Simulation summary

With HSE06 (relaxed in HSE06), we obtain for Cl_O in amorphous In-Ga-Zn-O (In:Ga:Zn = 2:1:2) (remark: a learned potential made the glass; not checked against measurements) an O vacancy filling energy standard deviation across sites (½Cl2 as the source, initial charge 0, final charge +1, Fermi energy at the CBM) of 0.36 eV.